{"compound": "gaseous CNMe⁺", "system": "doublet, cation of: methyl isocyanide", "method": "ωB97X-D3(BJ)", "Hirshfeld charge q of the C atom without C–H bonds [e]": 0.50, "Hirshfeld charge of the nitrogen atom [e]": 0.07, "Hirshfeld charge summed over the atoms of the CH3 moiety [e]": 0.43, "Hirshfeld spin on the C not bound to H": 1.06, "integrated spin density on the N atom (Hirshfeld partitioning)": -0.04, "Hirshfeld group spin population ρ_spin(CH3)": -0.01}
{"compound": "gaseous Ph⁻", "system": "singlet, anion of: phenyl radical", "method": "ωB97X-D3(BJ)", "Hirshfeld charge q of the C atom without C–H bonds [e]": -0.41, "lowest net Hirshfeld charge on any CH fragment [e]": -0.14, "highest Hirshfeld charge on any CH group [e]": -0.10}